At the PBE+U level, KNiO4P in Pna21 shows a maximum site-projected spin moment of 1.800 Bohr magnetons.